The H_i–V_Ga pair in CuAu-I ordered GaInAs2 in P-4m2 (ordered model with (001) planes alternately In and Ga (mostly random in practice), defect charge -2, symmetry Cs) was studied in r2SCAN meta-GGA, where its H-As bond distance at the defect in the 64-site cell with one k-point equals 1.508 angstrom and its net spin magnetic moment equals 0 μB. The H_i–Cu_Ga pair in GaAs (gallium arsenide) (q = -1, C3v) was studied in RPBE at r2SCAN's lattice, where its H-As bond distance at the defect in the 64-site cell with one k-point equals 1.552 angstrom.